First-principles data

LaSBr [R-3m] | r2SCAN+rVV10 | formation energy: -2.4 eV/atom
KCd4P3 [R-3m] | r2SCAN+rVV10 | formation energy: -0.3 eV/atom
tetragonal Ba3Er2O5Te [P4/mmm, #123] | r2SCAN meta-GGA | formation energy: -3.2 eV/atom
rhombohedral SrMnO4(NO3) [R3m, #160] | r2SCAN+rVV10 | formation energy: -1.5 eV/atom